Simulation summary

We ran r2SCAN+rVV10 on CaHSeI [C2/m] and found that its mass per unit volume is 3.55 g/cc and its cohesive energy of the solid is 3.42 eV/atom.

We ran HSE on C₄CuN₃ [Ima2, #46] and found that its theoretical lowest direct bandgap is 4.09 eV.

When Lu₂Te₃ [Fddd, #70] is calculated with r2SCAN+rVV10, the magnetic moment per atom is 0.00 μB/atom.

When NbPb₄Se₂ [P3m1, #156] (wavelength: 633, thickness: 10) is calculated with r2SCAN+rVV10, the CIE 1976 a,b chroma is 1, the total solar absorptance of a smooth, flat surface is 33 %, the visible light transmittance of a film 10 nm thick is 21 %, the hyperbolic bandwidth is 0.34 eV and the difference in %R between polarizations (λ = 633 nm) is 5 points.

When ScGe2 [Cmcm] is calculated with linear response in PBEsol, the electron-phonon coupling strength is 0.43.

We ran r2SCAN+D4 on BrCuN [P-3m1, #164] and found that its magnetic moment per atom is 0.00 μB/atom.

We ran r²SCAN on Ca2PdAs [Fm-3m] and found that its theoretical energy gap is 0.00 eV.

We ran r2SCAN, for the best-conducting or the mean polarisation on CaCdIn₆ [Fm-3m, #225] and found that its ħω_p of the lowest plasmon (most conductive polarisation or polarisation average) is 11.08 eV.